CB electrons in monoclinic BiAsSe3 in No. 11 was studied in HSE06+SOC, where its maximum power factor per unit relaxation time (PF/τ) for Seebeck magnitudes ≥ 100 μV/K at 300 K equals 3.6 ×10¹⁰ W/(m K² s).

Within DFT (r2SCAN), orthorhombic CoGaAl in No. 62 is found to have an intraband plasma frequency Ωp of 3.6 eV, an RMS Fermi speed of 0.41 ×10⁶ m/s, a N(EF) for both spins of 0.44 per eV per atom, an electron-phonon coupling strength of 0.22, an electron-phonon coupling parameter for transport of 0.22 and a median phonon energy weighted by α_tr²F(ω)/ω of 25 meV.